{"formula": "C2H2 on N/Ti-terminated TiN(100)", "xc": "rev-vdW-DF2", "shortest bond from adsorbate C to surface N [Å]": 1.44, "shortest bond from adsorbate C to surface Ti [Å]": 2.17, "longest C-H bond length within the adsorbate [Å]": 1.12, "C-C bond length within the adsorbate [Å]": 1.36}
{"formula": "CF2 adsorbed on θ-TaN(0001) whose next N layer is fully replaced by NH", "case": "not dissociated, surface concentration 1.12E14 cm-2", "xc": "vdW-DF2", "remark": "an idealized termination; at best metastable, as a reacted form is lower in r2SCAN+rVV10; a bond of the surface opens", "shortest bond from adsorbate C to surface N [Å]": 1.25}